First-principles data

thallium niobate [Ima2], share: 40 / HSE06 with 40% exact exchange / HSE06 band gap with 40% exact exchange 2.09 eV